When W_Zn with added H near the a-HfO₂/a-InGaZn₄O₇ interface (2.7 Å from interface 1 on the amorphous InGaZn₄O₇ side) is calculated with HSE (remark: one site in one model; the glass itself may hold the carrier; includes a wider rearrangement of the stack; an unsure charge correction; its depth differs with its charge; not checked against measurements), the +5/+4 CTL referenced to the VBM of amorphous InGaZn₄O₇ is 2.44 eV.